First-principles data

SevenNet-l3i5 (machine-learned potential) predicts that Pd2AuAgSn4 (space group P-3m1, No. 164) has a formation energy of -0.30 eV/atom.
r2SCAN gives Mg7In (space group P-6m2, No. 187) a formation energy of -0.04 eV/atom.
PET-OMAD-S (machine-learned potential) gives Ru2OsP12 (space group P1, No. 1) a formation energy of -0.50 eV/atom.
PBEsol predicts that TiTa2Si5Ge (space group C2, No. 5) has a formation energy of -0.58 eV/atom.
r2SCAN+SOC gives HfIrGe (space group P63mc, No. 186) (remark: doubtful: it includes the strain energy of another functional's geometry) a formation energy of -0.81 eV/atom.
PET-OMat-S (machine-learned potential) gives Sc3Zr3FeBi2 (space group P-62m, No. 189) a formation energy of -0.38 eV/atom.
HSE06 gives CsRbInBr5 (space group Pmmm, No. 47) a formation energy of -1.52 eV/atom.
SCAN+rVV10 gives Au3VSe4 (space group P-43m, No. 215) a formation energy of -0.26 eV/atom.